First-principles data

Q: What does HSE06 on r2SCAN geometries give for an O atom (bonded to 4 In; 3.81 Å from the defect) at an O vacancy (charge +2; the missing O was bonded to 2 In, 1 Ga and 1 Zn; nearest metals Zn at 2.1 Å, In at 2.4 Å, Ga at 2.5 Å, In at 2.7 Å and Zn at 3.3 Å) in In-Ga-Zn oxide (amorphous, 3:1:1 metal atomic ratio) (remark: such values missed their lab check; a learned potential made the glass; includes a lasting rearrangement of the glass)?
A: The nuclear quadrupole coupling constant C_Q of ¹⁷O is -2.10 MHz.

Q: What does harmonic transition-state theory on optB88-vdW//rev-vdW-DF2 give for the reaction SiH2CH2CHCH2* → SiHCH2CHCH2* + H* on Si-terminated MnP-type RhSi(011) (axes b < a < c) (remark: the same calculation in rev-vdW-DF2 missed its lab check on barriers; no saddle was found on the path)?
A: The log10(k_1/s⁻¹), forward step, T = 200 °C is 9.2, the log10(k_1/s⁻¹), forward step, T = 300 °C is 10.1, the log10(k_1/s⁻¹), forward step, T = 400 °C is 10.7 and the log10 of the site-normalized backward rate constant in s⁻¹ at unit coverages, 300 °C is 7.7.

Q: What does scalar-relativistic r2SCAN give for the V–Hf pair (neutral atoms, isolated) (lowest electronic state found, unrestricted calculation)?
A: The total spin squared ⟨S²⟩ at an interatomic distance of 0.3 Å is 0.76, the total spin squared ⟨S²⟩ at an interatomic distance of 0.35 Å is 0.76, the total spin squared ⟨S²⟩ at an interatomic distance of 0.4 Å is 0.76, the total spin squared ⟨S²⟩ at an interatomic distance of 0.45 Å is 0.77, the total spin squared ⟨S²⟩ at an interatomic distance of 0.5 Å is 0.76 and the total spin squared ⟨S²⟩ at an interatomic distance of 0.6 Å is 0.76.

Q: What does PBEsol give for Co substituting for Al at the Σ3 (111)[1-10] symmetric tilt grain boundary in CsCl-type NiAl (solute coverage 7.04 atoms/nm²)?
A: The m_Co, magnetic moment of the Co solute is 1.39 μB.